Cs3BrI2 (I4/mmm), -2.25% biaxial strain in the (001) plane, other dimensions held by B3LYP → calculated bandgap energy 5.42 eV
Zn2N (R-3m) by LDA → ΔE_f 0.03 eV per atom
Al2AsSb (P-4m2) by revPBE → C33 86.08 GPa, C44 41.76 GPa, polycrystalline Poisson's ratio ν (Hill average) 0.247, calculated Vickers hardness (empirical relation) 5.034 GPa, isotropic aggregate V_P 5.088 km/s, polycrystalline transverse sound velocity 2.950 km/s
VCo3N (Pm-3m), +1% biaxial strain in the (001) plane by RPBE → DOS near E_F (about ±0.2 eV) 1.010 states/eV per atom, spin polarization near the Fermi level 35.56 %, maximum spin magnetic moment on a single atom 1.412 μB
RuBiFe2O6 (R3), at 3 GPa by PBE → a 5.325 Å, unit-cell edge length c 14.16 Å, ρ 7.417 g/cc, mean nearest-neighbour distance 1.990 Å
Mg3CdZn2O6 (Cm), -1.2% biaxial strain in the (001) plane by PBEsol → calculated smallest valence-to-conduction band gap at the same k-point 1.503 eV
BiGaS3 (R3c), on the lattice of BiInS3 by PBEsol → mean nearest-neighbour distance 2.420 Å, average of the 6 shortest interatomic distances from the Ga site 2.631 Å
AgP2BiSe6, 2D sheet, +3% biaxial strain in its plane by PW91 → conduction band minimum below the vacuum level 4.45 eV